Calculated properties

1. RuTi (space group Pm-3m, cubic), C bound to the Ti vacancy, C coordinated by 4 Ru and 1 Ti, vacancy formation energy included, C referenced to diamond and removed Ti to elemental Ti: r2SCAN+rVV10 on rescaled r2SCAN geometries (remark: not checked against measurements) solution energy without ZPE correction 5.01 eV
2. reaction [Sb(OH)6]⁻(aq) + C6H6O2(aq) ⇌ [Sb(C6H4O2)(OH)4]⁻(aq) + 2 H2O, ligand, in any protonation state: catecholate: ωB97M-V/SMD//B3LYP-D4 with 12 explicit outer waters plus a DLPNO-CCSD(T) correction found without them (remark: not checked against measurements, and ωB97M-V/SMD's mean absolute error on binding constants is 2.5 log units) log_10 K (25 °C) 5.8